Calculated properties

According to G₀W₀@r2SCAN, B3Ga2O20P5 [C2, monoclinic] has a calculated direct–fundamental quasiparticle gap difference (G₀W₀, electron–hole interaction neglected) of 0.12 eV. According to G₀W₀@r2SCAN, bridgmanite (MgO3Si) [Pnma, orthorhombic] has a calculated direct–fundamental quasiparticle gap difference (G₀W₀, electron–hole interaction neglected) of 0.09 eV. According to G₀W₀@r2SCAN, LiSiBO4 [I-4] has a calculated direct–fundamental quasiparticle gap difference (G₀W₀, electron–hole interaction neglected) of 0.55 eV. At the G₀W₀@r2SCAN level, P4RuSi4 [P1, triclinic] shows a calculated direct–fundamental quasiparticle gap difference (G₀W₀, electron–hole interaction neglected) of 0.42 eV. At the G₀W₀@r2SCAN level, rock-salt BaO [Fm-3m] shows a calculated direct–fundamental quasiparticle gap difference (G₀W₀, electron–hole interaction neglected) of 0.00 eV. At the G₀W₀@r2SCAN level, Ca2BeSi2O7 [P-421m] shows a calculated direct–fundamental quasiparticle gap difference (G₀W₀, electron–hole interaction neglected) of 0.29 eV. At the G₀W₀@r2SCAN level, AlLi3P2 [Ibam, orthorhombic] shows a calculated direct–fundamental quasiparticle gap difference (G₀W₀, electron–hole interaction neglected) of 0.00 eV. At the G₀W₀@r2SCAN level, NaCl-type LuN shows a calculated direct–fundamental quasiparticle gap difference (G₀W₀, electron–hole interaction neglected) of 0.72 eV. At the G₀W₀@r2SCAN level, Li4O6TiZr [C2/m, monoclinic] shows a calculated direct–fundamental quasiparticle gap difference (G₀W₀, electron–hole interaction neglected) of 0.09 eV. At the G₀W₀@r2SCAN level, BrCl4Rb2Sb [P1, triclinic] shows a calculated direct–fundamental quasiparticle gap difference (G₀W₀, electron–hole interaction neglected) of 0.21 eV. At the G₀W₀@r2SCAN level, CsNaSe [P4/nmm, tetragonal] shows a calculated direct–fundamental quasiparticle gap difference (G₀W₀, electron–hole interaction neglected) of 0.11 eV. According to G₀W₀@r2SCAN, KGeCl3 [P21/m] has a calculated direct–fundamental quasiparticle gap difference (G₀W₀, electron–hole interaction neglected) of 0.02 eV.